Calculated properties

| Crystal | Space group | Case | Method | Remark | Result |
|---|---|---|---|---|---|
| pair of neutral Be and Ba atoms in vacuum | - | Be → Ba (at rest), vs. E_lab, classical scattering on the repulsive part of V(r), lowest state found | scalar-relativistic r2SCAN | not checked against measurements | Sn(E = 107 eV) 35.4 eV Å²; Sn(E = 320 eV) 54.7 eV Å²; Sn(E = 1066 eV) 79.4 eV Å²; Sn(E = 3197 eV) 96.9 eV Å² |
| amorphous In-Ga oxide (In:Ga = 3:1) | - | H atom (neighbours Ga at 1.55 Å (which has 3 O); nearest O at 2.52 and 2.55 Å) at an O vacancy holding one H (charge -1; as H on metal; the missing O was bonded to 1 In and 2 Ga; nearest metals Ga at 1.7 Å, Ga at 1.9 Å, In at 2.0 Å, In at 3.2 Å and Ga at 3.2 Å) | HSE06 on r2SCAN geometries | such values missed their lab check, which had only other elements; a learned potential made the glass; it may ionize in a larger cell; metals trap two of the electrons, and in HSE06 such forms are almost never as stable as charge +1 | ²H quadrupole coupling constant C_Q 0.077 MHz; electric field gradient asymmetry parameter 0.05 |
| F_O in a-Ga2O3 | - | on a threefold-coordinated O site with Ga neighbors at 1.86, 1.86 and 1.89 Å in the pristine host | DFT-HSE06 | a learned potential made the glass; not checked against measurements; one site in one model; may include the glass's own relaxation | transition level ε(+/−) measured down from the CBM 0.05 eV |
| gas-phase dissociative electron attachment e⁻ + LaEtCl2 → LaCl2⁻ + C2H5 | - | - | r2SCAN-D4//ωB97X-D3(BJ) | not checked against measurements | 0 K thermochemical threshold energy 1.31 eV |
| amorphous 1:2:1 indium-gallium-zinc oxide | - | In atom (bonded to 6 O at 2.07 to 2.33 Å), defect-free quenched configuration #1 | HSE06 on r2SCAN geometries | such values missed their lab check, which had only other elements; a learned potential made the glass; the sign means little, as η is near 1 | C_Q (e²qQ/h) of ¹¹⁵In 173 MHz |
| gaseous Ge2 | - | name: digermanium | r2SCAN-D4//ωB97X-D3(BJ) | not checked against measurements | vertical IP 7.60 eV; adiabatic ionisation potential (AIP) 7.58 eV; EA_vert 1.94 eV; electron affinity (adiabatic) 1.94 eV; VDE of the anion 2.04 eV |
| α-Si3N4 | - | As incorporated on the Si sublattice (AsSi), 6c Wyckoff site, 4-fold coordinated by nitrogen at 1.74 Å on average, optimal growth conditions for incorporation, arsenic and silicon chemical potentials of 0 and -1.6 eV relative to the pure elements | r2SCAN with HSE06 band edges | not checked against measurements | E_form at the VBM (q = +1) 0.86 eV; E_form at the VBM (q = 0) 4.71 eV; E_form at the VBM (q = -1) 7.69 eV; E_form at the VBM (q = -2) 12.92 eV; E_form (EF at midgap) 3.93 eV |
| α-cristobalite SiO2(101) with 4.9 single silanols per nm², after adsorbing 2.5 HCl per nm² | - | 1.63 nm² cell | r2SCAN+rVV10 | from a provisional projection | mean ICOHP per H–O bond, added H with 1 O neighbours -8.06 eV; mean hydrogen–oxygen bond order (ICOBI) for added hydrogen bound to 1 O 0.64 |
| P42/mnm SnO2 with [Br_O] = 1.1×10²¹ cm⁻³ (2.08% of O sites) | - | periodic array of neutral dopants, at the undoped r2SCAN lattice, site symmetry m, no spin-orbit coupling | DFT-r2SCAN | not checked against measurements; another form is close in energy, and other methods may prefer it | zone-folding-corrected Fermi velocity ratio vF(doped)/vF(undoped band) 1; spectral weight of the band crossing EF after unfolding 95 %; contribution of bromine orbitals to the band on the Fermi surface (FS) 1.7 %; site-projected band weight at the Fermi surface (replaced atom, before doping) 1.0 % |
| amorphous TiO2 with 4.1 OH per nm² | - | reaction O-H* + Ti(NMe2)4 → O-Ti(NMe2)3* + HNMe2 (Ti(NMe2)4 = tetrakis(dimethylamido)titanium) at a full inhibitor layer of aniline (bound by aniline + OH* → C6H6N* + H2O; 2.7 per nm²), less one molecule per cell,, 1.46 nm² cell | HSE06-D3(BJ)//r2SCAN+rVV10 | not checked against measurements; one patch of a glass that a learned potential made | ETS − E(separated reactants) -0.87 eV; activation barrier from the adsorbed state 0.68 eV; ΔE_rxn (separated reactants → adsorbed products) -2.67 eV; energy of the separated products relative to the separated reactants -2.35 eV |
| CuAu-ordered GaAlAs2 | P-4m2, No. 115 | Gd incorporated on the Ga sublattice (GdGa), ordered structure, atoms exchanged with the bulk elements | DFT-HSE06 | the guest's 4f shell is frozen; not checked against measurements | E_form (EF at midgap) -0.36 eV; favored charge state for the Fermi level at the gap center 0.00 e; E_form at the VBM (q = 0) -0.36 eV |
| amorphous 4:2:3 indium-gallium-zinc oxide | - | O atom (neighbours Ga at 1.90 Å (which has 4 O), Ga at 1.99 Å (4 O), In at 2.19 Å (5 O), In at 2.54 Å (5 O); 2.11 Å from the defect) at an O vacancy (charge +2; the missing O was bonded to 3 In; nearest metals In at 2.3 Å, In at 2.4 Å, In at 2.7 Å, Ga at 3.0 Å and Zn at 3.1 Å) | DFT-r2SCAN | such values missed their lab check; a learned potential made the glass; includes a lasting rearrangement of the glass; the sign means little, as η is near 1 | ¹⁷O quadrupole coupling C_Q (eQV_zz/h) -2.94 MHz; electric field gradient asymmetry parameter 0.84 |
| the reaction cyclo[CCH(O)CH2CH2CCHCH2CH2]* → cyclo[CCH(O)CH2CH2CCHCH2CH]* + H* on Rh(211) | - | - | RPBE//rev-vdW-DF2 | - | activation barrier relative to the adsorbed reactant 0.30 eV |
| bixbyite In2O3 | - | Be incorporated on the In sublattice (BeIn), off-center Be at the In(C2) site, charge state -1, defect density 1e20 cm⁻³, electron-phonon scattering not included | PBEsol (partly with r2SCAN force constants) + T-matrix and Boltzmann transport | the same calculation in r2SCAN missed its lab check on dopants that give free carriers | average phonon-defect scattering rate at 0.5 THz due to the mass difference only 0.014 ns⁻¹; average phonon-defect scattering rate at 1 THz due to the mass difference only 0.21 ns⁻¹; average phonon-defect scattering rate at 1.5 THz due to the mass difference only 0.95 ns⁻¹; average phonon-defect scattering rate at 2 THz due to the mass difference only 2.7 ns⁻¹; average phonon-defect scattering rate at 3 THz due to the mass difference only 11 ns⁻¹; average phonon-defect scattering rate at 4 THz due to the mass difference only 34 ns⁻¹ |
| Mo at the (10-12)[1-210] symmetric tilt boundary in hexagonal close-packed Ru | - | replacing Ru, 2.92 solute atoms per nm² | DFT-r2SCAN | - | minimum Mo-Ru distance 2.58 angstrom; molybdenum solute charge by Bader partitioning 0.84 e; increase in normal expansion over the pure, solute-free grain boundary 0.02 angstrom |
| gas-phase dissociative electron attachment e⁻ + GeCl3(StBu) → GeCl3⁻ + StBu | - | - | B2GP-PLYP-D3(BJ)//ωB97X-D3(BJ) | not checked against measurements | 0 K thermochemical threshold energy -0.66 eV |
| amorphous 3:1:2 indium-gallium-zinc oxide | - | O atom (bonded to 1 In and 2 Zn at 1.88 to 2.14 Å), defect-free quenched configuration #2 | HSE06 on r2SCAN geometries | such values missed their lab check; a learned potential made the glass; the sign means little, as η is near 1 | ¹⁷O quadrupole coupling C_Q (eQV_zz/h) 1.76 MHz |
| isolated Rh atom on substrate-free 1H-MoSe2 single layer with a through-thickness Se divacancy, one Se atom missing from each face at the same lateral site | - | - | RPBE on r2SCAN+rVV10 geometries | the same calculation in r2SCAN+rVV10 missed its lab check; the saddle is unconfirmed | transition-state energy relative to the isolated atom, for passage through the sheet -2.16 eV; energy change from an adatom on the pristine sheet to the transition state for crossing the sheet -0.05 eV |
| LaRu4Sb12 | Im-3, No. 204 | r2SCAN-optimized geometry | DFT-r2SCAN | - | ρ₀ × λ, isotropic constant electron mean free path 37.7 ×10⁻¹⁶ Ω m² |
| gas-phase reaction MoOI4 → MoOI3 + I | - | - | a collision-limit estimate on r2SCAN-D4//PBE0-D3(BJ) | not checked against measurements | log10 of an upper bound on the high-pressure rate constant in s⁻¹ at 200 °C 7.3; log10 of an upper bound on the high-pressure rate constant in s⁻¹ at 300 °C 9.0; log10 of an upper bound on the high-pressure rate constant in s⁻¹ at 400 °C 10.2 |
| zinc-blende GaAs | - | B incorporated on the Ga sublattice (BGa), electrically neutral | HSE06 (partly with r2SCAN force constants) + T-matrix and Boltzmann transport | the same calculation in r2SCAN missed its lab check | κL at room temperature with 1 × 10¹⁷ defects/cm³ 46.2 W/(m·K); phonon heat conductivity for 1 × 10¹⁸ defects per cubic centimetre at room temperature 45.9 W/(m·K); lattice thermal conductivity κl (300 K, 1e19 defects/cm³) 43.8 W/(m·K); lattice thermal conductivity at room temperature for a defect concentration of 1 × 10²⁰ cm⁻³ 33.0 W/(m·K); phonon thermal conductivity at room temperature and a defect density of 1 × 10²¹ cm⁻³ 15.9 W/(m·K) |
| alpha-GaN | - | Mo incorporated on the Ga sublattice (MoGa), 1 × 10^20 defects per cm^3, each with charge +1 and 2 unpaired electrons, no phonon scattering by free carriers | HSE06 (partly with r2SCAN force constants) + T-matrix and Boltzmann transport | the same calculation in r2SCAN missed its lab check on dopants that give free carriers; the defect's scattering is probably a little low; leaves out scattering by the defect's spin or reorientation; from a small supercell, whose images affect the defect strongly | average rate of phonon scattering by defects at 1 THz from bond-stiffness changes alone 0.056 ns⁻¹; average rate of phonon scattering by defects at 1.5 THz from bond-stiffness changes alone 0.31 ns⁻¹; average rate of phonon scattering by defects at 2 THz from bond-stiffness changes alone 1.1 ns⁻¹; average rate of phonon scattering by defects at 3 THz from bond-stiffness changes alone 13 ns⁻¹; average rate of phonon scattering by defects at 4 THz from bond-stiffness changes alone 50 ns⁻¹; average rate of phonon scattering by defects at 6 THz from bond-stiffness changes alone 24 ns⁻¹ |
| bare Pt(111) surface | - | (1-ethyl-1,4-cyclohexadiene)(ethylbenzene)ruthenium adsorbed, 10 Pa gas pressure, 1.07 nm² cell | transition-state theory on optB88-vdW//r2SCAN+rVV10 | not checked against measurements; crowded by its periodic images; its electronic state is in doubt; the adsorbed molecule has a nearly broken bond | log10 θ_mol,eq (fractional, non-reactive) at 250 °C 0.0 |
| wurtzite ZnO | P63mc, No. 186 | Ga–Na complex (GaZn–NaZn), charge 0, atom: Ga with 4 O at 1.83 to 1.88 Å, part of the defect | DFT-r2SCAN | - | QTAIM atomic charge of Ga in the ground state 1.86 e |
| sapphire (Al2O3) | - | Cr incorporated on the Al sublattice (CrAl), overall spin moment 1 μB when the defect charge is +2, 2 μB when it is +1 | DD-r2SCAN | such values missed their lab check | structural relaxation energy of the q = +2 state from the atomic positions of the q = +1 state 1.13 eV; Huang–Rhys factor S for relaxation in charge state +2 from the geometry of charge state +1 15; energy of the effective phonon mode at charge +2, 1D configuration coordinate for the +2/+1 transition 65 meV; structural relaxation energy of the q = +1 state from the atomic positions of the q = +2 state 1.36 eV; Huang–Rhys factor S for relaxation in charge state +1 from the geometry of charge state +2 19; energy of the effective phonon mode at charge +1, 1D configuration coordinate for the +2/+1 transition 62 meV |
| the gas-phase dissociation SiF3(hfac)⁻ → SiF3⁻ + hfac | - | hfac: hexafluoroacetylacetonato | ωB97M-V//ωB97X-D3(BJ) | not checked against measurements | D(0 K) 4.97 eV |
| InGaZnO4 | P2/m | Si on Ga's site next to Zn on Ga's site, Ga and Zn ordered in rows, charge +1, spin 1/2, about C1 symmetry, nucleus: In with 6 O at 2.16 to 2.23 Å, 4.63 Å from the atom with the most spin | PBEsol on HSE06 geometries | the isotropic part lacks core polarization | ¹¹⁵In isotropic hyperfine constant -24.9 MHz; ¹¹⁵In dipolar hyperfine coupling T (A∥ = A_iso + 2T) 0.59 MHz |
| stack of HfO2 on Ga-terminated GaAs(001) | - | interface 2, the lower cation-terminated (001) face of GaAs against HfO2 | TASK | one small model of the interface; the same calculation in HSE06 missed its lab check | height of the GaAs valence band maximum above that of amorphous HfO2 1.79 eV; conduction-band discontinuity ΔEc, amorphous HfO2 minus GaAs 1.96 eV |
| an adlayer of atomic F on N-terminated ε-TaN(10-11) | - | 1.12 nm² cell | RPBE//rev-vdW-DF2 | not checked against measurements; the surface itself rearranges; may be far too high, as forms that rebuild the surface were set aside | mean energy of formation per adsorbate from F2(g) at 17.9 per nm² -3.44 eV |
| H3PO4 attack on an In(OH)2(H2O)-OIn(OH)2(H2O) cluster representing In2O3 with In–O bond rupture in aqueous medium | - | 3 additional explicit water molecules, 1 M etchant, pathway in which the metal first binds the incoming group | LC-ωPBE-D3(BJ)/SMD//B3LYP-D4 | this method missed its lab check; includes the metal's uptake of water; the metal may hold too few waters; forms with a further bridge, which can be much lower, were left out | relative Gibbs energy of TS4 (In-O bond breaking, 25 °C, separated reactants set to zero) -68.5 kJ/mol; ΔGPC relative to isolated reactants (T = 25 °C) -72.4 kJ/mol |
| wurtzite AlN with Mg on 16.7% of the cation sites and Ti on 16.7% of the cation sites | - | (0001) film at -1% biaxial strain, one quasi-random Al32Mg8Ti8N48 cell | DFT (LDA) | not checked against measurements | unit-cell dimension a 3.137 angstrom; c-axis lattice parameter 5.008 angstrom |
| (-111)-oriented monoclinic HfO2 after surface hydroxylation (2.3 × 10¹⁴ terminal and 2.3 × 10¹⁴ bridging OH groups/cm²) | - | C atom (in C12H30HfN3; bonded to 2 H, N, C and Hf) of the adsorbed product of the step O-H* + Hf(NEt2)4 → O-Hf(NEt2)3* + HNEt2, 0.76 nm⁻² coverage | PBEsol ΔSCF on r2SCAN+rVV10 geometries | its lab check passed, but had no case like this; the product may have lower forms | C 1s BE (vs. E_vac of the adsorbate-free surface, one-point calibration to experiment) 290.66 eV |